* trigonal Cd2HgSeTe2 (No. 156), (11-20)-oriented surface, 6.8 Å thick film: SCAN (remark: doubtful: it includes the strain energy of another functional's geometry) surface energy γ 0.24 J/m²